First-principles data

Within r2SCAN on HSE06 geometries, O_i in monoclinic ZrO2 in #14 (charge -1, spin 1/2, about C1 symmetry, nucleus: Zr with 8 O at 2.08 to 2.33 Å, 2.11 Å from the atom with the most spin) (remark: this charge is never the stable one; the isotropic part lacks core polarization; in a test radical the isotropic part was over 25% off the all-electron value) is found to have an axial ⁹¹Zr hyperfine coupling b (A∥ = a + 2b) of 0.36 MHz.
Within DFT (r2SCAN), Fe_In in bixbyite In2O3 in #206 (S6-symmetric In site, charge +2, 3 unpaired electrons) is found to have an on-site force constant of Fe (softest direction) of 17.4 eV/Å², an on-site force constant of Fe (intermediate direction) of 22.4 eV/Å² and an on-site force constant of Fe (stiffest direction) of 22.4 eV/Å².
Within transition-state theory on ωB97M-V//r2SCAN+rVV10 with a CCSD(T) cluster correction, the reaction Si3H8(g) + H* → SiH3* + Si2H6(g) (exchange with a surface group; the molecule's Si atom gives one of its own H atoms to the leaving group, and takes the surface's) at a surface Si atom on biaxially strained H-covered Si(001)-(2×1), ε = +3.0% (2.51 nm² cell) (remark: not checked against measurements) is found to have a log10 of the rate of crossing the barrier in s⁻¹ (from the gas at 1 Torr, per free site, 400 °C) of -10.0, a log10 of the rate of crossing the barrier in s⁻¹ (from the gas at 1 Torr, per free site, 600 °C) of -7.4, a log10 of the rate of crossing the barrier in s⁻¹ (from the gas at 1 Torr, per free site, 800 °C) of -5.7, a log10 of the rate of crossing the barrier in s⁻¹ (from the gas at 1 Torr, per free site, 1000 °C) of -4.6, a log10 of the rate constant of crossing the barrier in s⁻¹ (from the adsorbed state, 400 °C) of -2.3 and a log10 of the rate constant of crossing the barrier in s⁻¹ (from the adsorbed state, 600 °C) of 1.1.
Within r2SCAN+rVV10, the reaction 1/2 H2(g) → H(surface) on initially bare CoSi2(111), ending in a Si-Co-Si trilayer, after adsorbing 0.9 H per nm² (1.10 nm² cell) (remark: not checked against measurements) is found to have a mean reaction energy (from zero up to this coverage) of -0.61 eV.
ZrF4 + HI → ZrF3I + HF (gas-phase protonolysis) was studied in r2SCAN-D4//ωB97X-D3(BJ) (remark: the same calculation in ωB97M-V missed its lab check on activation energies; the saddle lies below the separated products), where its activation enthalpy at 298 K (from separated reactants, singlet path) equals 17.1 kJ/mol.
An In atom (bonded to 5 O; 2.59 Å from the defect) at interstitial H (charge +1; as a hydroxyl; nearest metals Zn at 2.1 Å, Zn at 2.4 Å, In at 2.6 Å, In at 2.7 Å and Zn at 2.7 Å) in amorphous In-Zn-O with In:Zn = 1:3 was studied in DFT (r2SCAN) (remark: such values missed their lab check, which had only other elements; a learned potential made the glass; includes a lasting rearrangement of the glass), where its quadrupole coupling C_Q of ¹¹⁵In equals -181 MHz and its field-gradient asymmetry η equals 0.41.
Within scalar-relativistic LDA, the isolated neutral Ga–Pt diatomic system (lowest electronic state found, head-on collision, by centre-of-mass energy) (remark: not checked against measurements; lacks spin-orbit coupling, which matters here) is found to have a distance of closest approach (at 1 eV) of 1.698 Å, a distance of closest approach (at 3 eV) of 1.649 Å, a distance of closest approach (at 10 eV) of 1.532 Å, a distance of closest approach (at 30 eV) of 1.360 Å and a distance of closest approach (at 100 eV) of 1.125 Å.
Within B2GP-PLYP-D3(BJ)//ωB97X-D3(BJ), the gas-phase dissociative ionization e⁻ + Sb(OEt)2 → Sb(OEt)⁺ + OEt + 2 e⁻ (remark: not checked against measurements; a structure keeps a stray imaginary mode) is found to have a thermochemical threshold energy at 0 K of 10.36 eV.